Calculated properties

Calculations on Pd on Pd(100), at 480 K and 0.5 ML/s with VASP (PBE) yield an adatom diffusion barrier on a flat terrace of 0.737 eV, a step-edge descent barrier of 0.901 eV, a log10 of the island density in cm⁻² of 12.48, an exposed seed area fraction after 1 ML of deposition of 28.5 % and an atoms incorporated in the seed via site exchange of 0.0 %.
With VASP (PBE), we obtain for Au on Pd(100) at −2% strain, at 300 K and 0.1 ML/s an adatom diffusion barrier on a flat terrace of 0.552 eV, a step-edge descent barrier of 0.488 eV, a log10 of the island density in cm⁻² of 12.77, an exposed seed area fraction after 1 ML of deposition of 7.49 % and an atoms incorporated in the seed via site exchange of 0.0 %.
With VASP (PBE), we obtain for the Ag film grown at 280 K and 0.5 ML/s on the Pd(100) substrate strained by +2% an adatom diffusion barrier on a flat terrace of 0.507 eV, a step-edge descent barrier of 0.491 eV, a log10 of the island density in cm⁻² of 13.04, an exposed seed area fraction after 1 ML of deposition of 19.4 % and an atoms incorporated in the seed via site exchange of 0.0 %.
Calculations on Pd/Rh(100) grown at 480 K with a flux of 10 ML s⁻¹ with VASP (PBE) yield an adatom diffusion barrier on a flat terrace of 0.694 eV, a log10 of the island density in cm⁻² of 12.74, an exposed seed area fraction after 1 ML of deposition of 18.9 % and an atoms incorporated in the seed via site exchange of 0.0 %.
Calculations on Cu(100) homoepitaxy at 380 K and a deposition rate of 1.5 ML/s with VASP (PBE) yield an adatom diffusion barrier on a flat terrace of 0.547 eV, a log10 of the island density in cm⁻² of 12.71, an exposed seed area fraction after 1 ML of deposition of 27.8 % and an atoms incorporated in the seed via site exchange of 0.0 %.
Calculations on Cu on Pd(100) at −2% strain, at 300 K and 0.02 ML/s with VASP (PBE) yield an adatom diffusion barrier on a flat terrace of 0.631 eV, a step-edge descent barrier of 0.490 eV, a log10 of the island density in cm⁻² of 13.07, an exposed seed area fraction after 1 ML of deposition of 1.81 % and an atoms incorporated in the seed via site exchange of 0.0 %.
With GGA-PBE, we obtain for Rh(100) homoepitaxy at 600 K and a deposition rate of 0.5 ML/s an adatom diffusion barrier on a flat terrace of 0.912 eV and a step-edge descent barrier of 1.21 eV.
Calculations on Cu/Rh(100) grown at 350 K with a flux of 0.1 ML s⁻¹ with GGA-PBE yield an adatom diffusion barrier on a flat terrace of 0.592 eV and a step-edge descent barrier of 0.484 eV.
Calculations on Ag/Ag(100) at +2% strain, 285 K and 0.5 ML/s with VASP (PBE) yield an adatom diffusion barrier on a flat terrace of 0.470 eV, a step-edge descent barrier of 0.600 eV, a log10 of the island density in cm⁻² of 12.64, an exposed seed area fraction after 1 ML of deposition of 30.5 % and an atoms incorporated in the seed via site exchange of 0.0 %.